Computed values

DFT (r2SCAN) run on LuRu2 (space group Fd-3m, No. 227) finished: density = 12.29 g/cm³, mean distance to the closest neighbouring atom = 2.772 Å, lattice parameter a = 7.414 Å, Ru-site bond length averaged over the 6 nearest neighbours = 2.621 Å
DFT (r2SCAN) run on LaRh2Li4 (space group I4/mmm, No. 139) finished: density = 5.502 g/cm³, mean distance to the closest neighbouring atom = 2.595 Å, lattice parameter a = 6.499 Å, c-axis lattice parameter = 5.322 Å, Li-site bond length averaged over the 9 nearest neighbours = 2.710 Å
DFT (r2SCAN) run on Cs2SrZn2S4 (space group C2/m) finished: density = 4.009 g/cm³, mean distance to the closest neighbouring atom = 2.652 Å, lattice parameter a = 15.92 Å, cell parameter along the b axis = 4.121 Å, c-axis lattice parameter = 8.221 Å, β (conventional cell) = 109.9 °
DFT (r2SCAN) run on ZrAl2Ga (space group P4/mmm, No. 123) finished: density = 5.265 g/cm³, mean distance to the closest neighbouring atom = 2.882 Å, lattice parameter a = 4.076 Å, c-axis lattice parameter = 4.080 Å, Al-site bond length averaged over the 12 nearest neighbours = 2.883 Å